| crystal | case | method | remark | result |
|---|---|---|---|---|
| Si₂N₂O | knocked-on oxygen atom, sinoite phase, lattice parameters c < b < a, knock-on atom bound to 2 Si, supercell of 200 atoms at 0 K, launched with 10.9 eV in the [0.34 -0.12 -1] direction, 70° from head-on toward a bonded neighbour, N atom 3.4 Å ahead and 0.9 Å off the launch line, single run | r2SCAN molecular dynamics | - | PKA displacement magnitude Δr(t = 2.94 fs) 0.33 angstrom; PKA displacement magnitude Δr(t = 3.92 fs) 0.44 angstrom; PKA displacement magnitude Δr(t = 5.91 fs) 0.65 angstrom; PKA displacement magnitude Δr(t = 9.06 fs) 0.95 angstrom; PKA displacement magnitude Δr(t = 12.5 fs) 1.24 angstrom; PKA displacement magnitude Δr(t = 19.35 fs) 1.68 angstrom |
| amorphous oxide of In and Ga in the atomic ratio 3:1 | In atom (bonded to 5 O; to 6 O without the defect; 3.42 Å from the defect) at an O vacancy holding one H (charge +1; as H on metal; the missing O was bonded to 4 In; nearest metals In at 2.1 Å, In at 2.2 Å, In at 2.3 Å, In at 3.0 Å and Ga at 3.3 Å) | HSE06 on r2SCAN geometries | such values missed their lab check, which had only other elements; a learned potential made the glass | ¹¹⁵In quadrupolar coupling constant C_Q 287 MHz |
| reaction Ti(N(CH3)2)3Cp(g) + 2 SiH2Cl2(g) → TiSi2(s) + CpH(g) + 3 CH3NCH2(g) + H2(g) + 4 HCl(g) | - | CCSD(T) with measured sublimation enthalpies and rev-vdW-DF2's formation energy of the solid | - | enthalpy of reaction at 298 K 6.45 eV |
| amorphous In-Ga-Zn oxide (In:Ga:Zn = 4:2:3) | Ga atom (bonded to 4 O; to 5 O without the defect; 2.19 Å from the defect) at an O vacancy holding two H (charge +2; as one H on metal and a hydroxyl; the missing O was bonded to 2 In and 2 Ga; nearest metals Ga at 1.8 Å, Ga at 2.2 Å, In at 2.4 Å, In at 2.5 Å and Zn at 3.5 Å) | HSE06 on r2SCAN geometries | such values missed their lab check; a learned potential made the glass | C_Q (e²qQ/h) of ⁷¹Ga 26.2 MHz |